First-principles data

According to r2SCAN with the gap of HSE06, with independent particles, InMg2AgS4 [No. 8] has a maximum principal index of refraction at λ = 1310 nm of 2.23.
According to r2SCAN with the gap of HSE06, with independent particles, ordered SrSe0.75S0.25 [No. 166] has a maximum principal index of refraction at λ = 1310 nm of 2.15.